DFT results

Calculations on tetragonal Al₂CoIr₂ (I4/mmm) with PET-OMat-S (machine-learned potential) yield a heat of formation of -0.39 eV/atom. Calculations on tetragonal Pd₄ScCa₂Ge₃ (P4̄m2) with MACE-MPA-0 (machine-learned potential) yield a heat of formation of -0.78 eV/atom. Calculations on V2GaGe (P63/mmc) with PET-OMAD-S (machine-learned potential) yield a heat of formation of 0.08 eV/atom. Calculations on trigonal ZrP₂O₆H₂ (P3̄m1) with SevenNet-0+D3(BJ) (machine-learned potential) yield a heat of formation of -2.18 eV/atom. Calculations on rhombohedral VGaCo₃Se₈ (R3m) with PET-OMat-S (machine-learned potential) yield a heat of formation of -0.45 eV/atom. With PET-OMat-S (machine-learned potential), we obtain for tetragonal HfCo₂Si₂ (I4/mmm) a heat of formation of -0.75 eV/atom. Calculations on trigonal ZrHf₄S₈Te₂ (P3m1) with r²SCAN+rVV10 yield a heat of formation of -1.69 eV/atom. Calculations on CaPb2S3 (P-3m1) with r²SCAN+SOC yield a heat of formation of -1.18 eV/atom. Calculations on hexagonal Rh₆YGe₄ (P6̄m2) with TPSS (remark: doubtful: it includes the strain energy of another functional's geometry) yield a heat of formation of -0.77 eV/atom. Calculations on SrAuSn2 (Cmcm) with r²SCAN+D3(BJ) (remark: doubtful: it includes the strain energy of another functional's geometry) yield a heat of formation of -0.62 eV/atom. Calculations on tetragonal Cr₅Mo₃ (P4/mmm) with r²SCAN yield a heat of formation of 0.25 eV/atom. Calculations on Cu2CaGeTe4 (I-42m) with r²SCAN yield a heat of formation of -0.47 eV/atom. With HSE, we obtain for tetragonal Co₂MoW (P4/mmm) (remark: doubtful: it includes the strain energy of another functional's geometry) a heat of formation of 0.44 eV/atom. With MACE-MPA-0 (machine-learned potential), we obtain for trigonal Ti₂SiCrC₄ (P3m1) a heat of formation of 0.02 eV/atom. With PET-OMat-S (machine-learned potential), we obtain for tetragonal Zn₂Ag₉Fe (P4/mmm) a heat of formation of 0.08 eV/atom. With GGA-PBEsol, we obtain for tetragonal Cu₂AgPO₄ (I4̄2m) a heat of formation of -1.10 eV/atom.